First-principles data

non-crystalline InGaZnO<sub>4</sub> formed by cooling at 3 kelvin per picosecond, Zn atom (bonded to 3 O; to 4 O without the defect; 2.83 Å from the defect) at interstitial H (charge -1; as a hydroxyl; nearest metals In at 2.5 Å, In at 2.5 Å, In at 2.7 Å, Zn at 2.8 Å and Zn at 2.8 Å)
functional: r2SCAN
remark: such values missed their lab check; a learned potential made the glass; it may ionize in a larger cell; metals trap two of the electrons, and in HSE06 such forms are almost never as stable as charge +1; includes a lasting rearrangement of the glass
C_Q(⁶⁷Zn): 25.2 MHz
electric field gradient asymmetry parameter: 0.61